Calculated properties

| Compound | Symmetry | System | Method | Remark | Isotropic part of the ¹¹⁵In hyperfine interaction [MHz] | Axial component of the ¹¹⁵In hyperfine tensor, (A∥ − a<sub>iso</sub>)/2 [MHz] |
|---|---|---|---|---|---|---|
| bixbyite In2O3 | Ia-3 | Hf on In's site next to interstitial O, charge 0, spin 1/2, on the In site with 6 O at a mean 2.19 Å, about C1 symmetry, nucleus: In with 6 O at 2.10 to 2.23 Å, 2.1 Å from the atom with the most spin | DD-PBE0 on HSE06 geometries | this charge is never the stable one; the isotropic part lacks core polarization | -65.9 | -1.69 |